Calculated properties

an O vacancy with 2 N in place of 2 O beside it near the interface of amorphous SiO2 on amorphous InGaZnO4, 0.8 Å into the amorphous InGaZnO4 from interface 1 by HSE06 (remark: one site in one model; shallow levels aren't counted; includes a wider rearrangement of the stack) -> lowest-formation-energy charge state with the Fermi level at the valence band edge of amorphous InGaZnO4 4 e, thermodynamically stable charge state for EF at the a-InGaZnO4 CBM 0.00 e
Sn on Ga's site with added H near the interface of amorphous Al2O3 on amorphous InGaZnO4, 0.6 Å into the amorphous InGaZnO4 from interface 1 by HISS (remark: one site in one model; shallow levels aren't counted; includes a wider rearrangement of the stack) -> lowest-formation-energy charge state with the Fermi level at the valence band edge of amorphous InGaZnO4 2 e, thermodynamically stable charge state for EF at the a-InGaZnO4 CBM 0.00 e